compound & symmetry & case & functional & remark & result \\
\hline
(100) tetragonal Ti₂Si surface & I4/mcm & 15.2 Å film & DFT-HSE06 & - & mean density of states in a window of roughly ±0.2 eV centred on EF 0.390 states/eV per atom \\
(001) cubic SrAuP surface & P2₁3 & 9.8 Å film & HLE16 & - & E_vac − E_VBM 4.6 eV \\
B4P3As & P3m1 & (11-20) surface, 8.1 Å film & DFT-PBEsol & - & specific surface energy 1.7 J/m2 \\
(001) NaCl-type NdP surface & - & 5.8 Å film & DFT-PBEsol & - & total magnetic moment per atom 1.5 Bohr magnetons per atom \\
(100) tetragonal MgLa₂Co₂ surface & P4/mbm & 10.9 Å film & DFT-r2SCAN & - & calculated bandgap energy 0.0 eV \\
rhombohedral In₄Ga₃P₂As₅ & R3m & neutral interstitial P, 42-atom cell & DFT-r2SCAN & - & total spin moment ms of the cell 0.955 Bohr magnetons; largest on-site spin moment 0.179 Bohr magnetons \\
tetragonal Mg₂HgZnS₄ & I-42m & - & DFT-PBEsol & - & volume per atom 22 Å^3/atom \\
monoclinic SrSn₂Se₃ & C2/m & substitutional Al on the Sn site, 1 in 10 & DFT-HSE06 & - & calculated largest gap near EF 1.189 eV; calculated E_gap (HOMO-LUMO) 0.000 eV \\
Ta5Cu4Ge4 & P-1 & Zr substituting for Ta (11-fold site), 1 in 10 & DFT-PBEsol & - & substitution energy E_sub -1.0 eV \\
PtAl & - & (110) slab, about 9 Å thick, with In for the outermost Al & optB88-vdW & - & mean density of states in a window of roughly ±0.2 eV centred on EF 0.473 states/eV per atom \\
monoclinic MgV₂Cl₆ & C2/m & - & HSE12 & not the ground state & calculated bandgap energy 4.8 eV \\
(010) monoclinic NiWO₄ surface & P2₁/c & 7.0 Å film & BEEF-vdW & - & largest on-site spin moment 1.561 Bohr magnetons \\
monoclinic InAl₇P₅As₃ & Cm & neutral vacant As site (site 2 of 3), 32-atom cell, from the pure elements & DFT-r2SCAN & - & defect formation enthalpy ΔHf 3.7 eV \\
trigonal HfPd₃Te₇Se & P3m1 & substitutional P on the Te site (site 2 of 7), 1 in 21 & r2SCAN+rVV10 & - & substitution energy E_sub 0.8 eV \\
orthorhombic LaIr₂SnSb & Cmme & substitutional In on the Sn site, 1 in 6 & DFT-r2SCAN & - & a-axis lattice constant 6.249 Å; unit cell dimension b 6.242 Å; length of lattice vector c 11.12 Å; ⟨dNN⟩ (dopant site, 4-fold coordination) 2.717 Å; relative change in mean atomic volume -0.046 % \\
trigonal La₆IrTe₂ & P31m & substitutional Cl on the Te site, 1 in 6 & r2SCAN+SOC & doubtful: it includes the strain energy of another functional's geometry & substitution energy E_sub 0.5 eV \\